Calculated properties

Q: What does RPBE//rev-vdW-DF2 give for CH$_3$N(CH$_3$)CHCHN(CH$_3$)CH$_3$* + O* -> CH$_3$N(CH$_3$)CHCN(CH$_3$)CH$_3$* + OH* on Co (0001)?
A: The activation energy relative to the separately adsorbed reactants is 0.97 eV.

Task: estimate the LAK on r2SCAN geometries result for an O atom (bonded to 4 Zn; 3.18 Å from the defect) at an O vacancy holding two H (charge +2; as one H on metal and a hydroxyl; the missing O was bonded to 2 In and 2 Zn; nearest metals Zn at 1.9 Å, In at 2.0 Å, In at 2.3 Å, Zn at 3.0 Å and Zn at 3.5 Å) in a-InZnO (In:Zn = 1:2) (remark: such values missed their lab check; a learned potential made the glass; the sign means little, as η is near 1).
Answer: ¹⁷O QCC (C_Q) 1.82 MHz

Q: What does harmonic transition-state theory on r2SCAN+rVV10//rev-vdW-DF2 give for the reaction cyclo[C(C)CCHCHCH]* → CHCHCHC(C)C* on Ni/Si-terminated NiSi(111) (remark: the same calculation in rev-vdW-DF2 missed its lab check on barriers)?
A: The log10 of the reverse rate coefficient in s⁻¹ at 300 °C is 6.4.

Task: estimate the ωB97X-D3(BJ) result for gaseous iPr-fmd (name: the neutral radical of the N,N'-diisopropylformamidinato ligand).
Answer: ZPE 5.839 eV

Experimentally, Ru (hcp, P63/mmc) has a work function of 4.7 eV.
Q: What does RPBE on rescaled PBEsol geometries give for the (11-26) surface of Ru (space group P63/mmc) (unreconstructed, vicinal to (0001)) (remark: not checked against measurements)?
A: The work function φ is 4.22 eV.

Q: What does optB88-vdW//rev-vdW-DF2 give for the reaction SiHF2* → SiHF* + F* on Si-terminated tetragonal WSi2(112) (remark: not checked against measurements; the surface itself rearranges)?
A: The reaction energy with each species adsorbed separately is -0.18 eV.

Q: What does r2SCAN+rVV10 give for single K atom on free-standing monolayer 1H-MoTe$_2$ with one Te of the top layer substituted by O (adsorbed from above, 63-atom sheet supercell)?
A: The E$_{HOMO}$ vs. vacuum level on the side with the atom is -3.81 eV and the ε$_{LUMO}$ relative to E$_{vac}$ on the atom's side is -3.44 eV.

Q: What does r2SCAN-D4/SMD//B3LYP-D4 give for the aqueous cleavage of the Si-O bond of Si(OSi(OH)3)(OH)2-OSi(OH)3 (a cluster model of SiO2) by H3PO4 (microsolvated by 3 extra waters, 1 mol/L etchant, associative route, not the most favorable path found) (remark: this method missed its lab check)?
A: The effective activation Gibbs energy at 25 °C (maximum rise above the lowest preceding minimum, reactants included) is 57.7 kJ/mol.

Task: estimate the r2SCAN on HSE06 geometries result for the Zn–Zn complex ($\mathrm{Zn_{Si}}$–$\mathrm{Zn_{Si}}$) in diamond cubic Si (charge 0, spin 1, about D3d symmetry, nucleus: Si with 4 Si at 2.34 to 2.36 Å, 2.34 Å from the atom with the most spin, mean of 12 alike) (remark: the ground state is unsure; probably depends on the cell's size; the isotropic part lacks core polarization).
Answer: isotropic hyperfine interaction with the ²⁹Si nucleus 0.01 MHz and axial spin-dipolar term b of the ²⁹Si A-tensor (A∥ = a$_{iso}$ + 2b) -0.99 MHz

Q: What does transition-state theory on ωB97M(2)//PBE0-D3(BJ) with Lindemann falloff give for the gas-phase reaction CH3CH(CH3)NC(CH3)NC(CH3)CH3 → CH3C(CH3)NC(CH3)NH + CH3CHCH2 (remark: the same calculation in ωB97M-V missed its lab check on main-group rates)?
A: The log10(k$_{uni}$/s⁻¹) at 300 °C, 100 Pa N$_2$ buffer gas is -12.8.

Task: estimate the r2SCAN meta-GGA result for SiGe (F-43m) with Bi replacing 1.56% of the Si atoms (3.7×10²⁰ cm⁻³) (ordered alloy phase, periodic dopants in the neutral charge state, undoped r2SCAN lattice vectors, spin-orbit effects omitted) (remark: the same calculation in HSE06 missed its lab check).
Answer: ε$_F$ − ε$_v$ 0.879 eV, electron optical effective mass 0.349 m_0 and unscreened free-carrier plasma energy 1.20 eV

Task: estimate the rev-vdW-DF2 result for surface-bound CCCHCCF on aluminum-terminated θ-CuAl$_2$(001).
Answer: minimum bond length from adsorbed-species carbon to surface aluminum 2.00 Å, max. C-C bond length (adsorbate) 1.43 Å, d(C–H) in the adsorbate 1.09 Å and d(C–F) in the adsorbate 1.40 Å

Q: What does transition-state theory on rev-vdW-DF2//r2SCAN+rVV10 give for the reaction CH3* + H* → CH4(g) (recombinative desorption) at two neighbouring top atoms (Ga-CH3 and Ga-H) on otherwise H-terminated GaN(0001) under −3.0% in-plane strain (H on 3 of every 4 surface atoms, 0.99 nm² slab cell) (remark: r2SCAN+rVV10 missed its lab check on barriers)?
A: The log10 of the rate constant in s⁻¹ at 700 °C is 1.2, the log10 of the rate constant in s⁻¹ at 900 °C is 3.2 and the log10 of the rate constant in s⁻¹ at 1100 °C is 4.7.

Task: estimate the r2SCAN-D4//ωB97X-D3(BJ) result for gaseous CuF2 (name: copper difluoride) (remark: not checked against measurements; a ground state's spin is unsure; an electronic state is unsure).
Answer: adiabatic IP 12.24 eV

Task: estimate the r2SCAN+rVV10//rev-vdW-DF2 result for the fragmentation of surface-bound SiHCH$_3$ into CH$_3$ and SiH adsorbates on ZrSi$_2$(021) (Si as the terminating layer, unit cell edges c < a < b) (remark: not checked against measurements).
Answer: reaction energy with each species adsorbed separately -0.50 eV

Task: estimate the rev-vdW-DF2//r2SCAN+rVV10 result for the removal of one surface atom as RuO4(g) on RuAl(110) surface carrying 8.0 adsorbed oxygen atoms per nm², with no adsorbates beforehand (1.00 nm² supercell) (remark: not checked against measurements; a rebuilt layer, which a real surface needn't reach; an upper bound; r2SCAN+rVV10's magnetism here may be an artefact).
Answer: removal energy at the easiest site found, with any ligands taken from the surface 13.52 eV